{"formula": "amorphous SiO₂ with 4.1×10¹⁴ OH/cm²", "case": "reaction O-H* + O-SiCl3* → (O)2SiCl2* + HCl (later ligand exchange; following O-H* + SiCl4 → O-SiCl3* + HCl; the grafted Si is bonded to one O of the surface), 1.45 nm² supercell", "xc": "rev-vdW-DF2//r2SCAN+rVV10", "remark": "r2SCAN+rVV10 missed its lab check on barriers; one patch of a glass that a learned potential made", "activation energy barrier (Ea) [eV]": 1.08, "barrier for the back reaction of the adsorbed products [eV]": 0.96}
{"formula": "Si(111), with one OH on each top Si atom", "case": "etch step (*Si)3Si(OH) + HCl(g) → (*Si)3SiCl + H2O(g) (HCl replacing OH), 1.15 nm² cell", "xc": "HSE06-D3(BJ)//r2SCAN+rVV10", "remark": "r2SCAN+rVV10 missed its lab check on barriers; a higher saddle may lie on the way; a lower path may exist; the saddle covers only a later part of the step", "Ea from the start of the path [eV]": 0.62, "ΔETS vs. isolated reactants [eV]": 0.08}
{"formula": "Si₃N₄ (amorphous, 4.3 F and 4.3 NH per nm² of surface)", "case": "reaction HfCp(NMe2)3 → Hf(C5H5)(NMe2)2* + NMe2* (opening one of the surface's Si-N bonds; HfCp(NMe2)3 = (cyclopentadienyl)tris(dimethylamido)hafnium), surface cell area 1.16 nm²", "xc": "HSE06-D3(BJ)//r2SCAN+rVV10", "remark": "r2SCAN+rVV10 missed its lab check on barriers; a higher saddle may lie on the way; crowded by its periodic images; its edge-sharing tetrahedra may be unusually reactive; one patch of a glass that a learned potential made; the adsorbed molecule has a nearly broken bond; the saddle covers only part of the step; the slab has a lower form", "activation barrier from the adsorbed state [eV]": 0.33}
{"formula": "Si(001)-(2×1)-H surface", "case": "reaction H* + H* → H2(g) (recombinative desorption) at neighbouring atoms of two dimers in one row (Si-H and Ge-H), 2.36 nm² supercell", "xc": "HSE06-D3(BJ)//r2SCAN+rVV10", "remark": "r2SCAN+rVV10 missed its lab check on barriers", "activation energy barrier (Ea) [eV]": 2.02, "barrier for the back reaction of the adsorbed products [eV]": 0.05, "overall barrier height, largest energy difference between any state and a later, higher one, counting desorption [eV]": 2.05}